Calculated properties

Crystal & System & Functional & Remark & Effective correlation energy U (charge -2) [eV] \\
\hline
C on Si's site near the interface of nitrided SiO2 on the polar faces of 4H-SiC & 1.1 Å into the 4H-SiC from interface 2, the C face, (000-1), of 4H-SiC against nitrided SiO2, at a site bonded to 2 C + 2 N & r2SCAN meta-GGA & one site in one model; the same calculation in HSE06 missed its lab check & 1.47 \\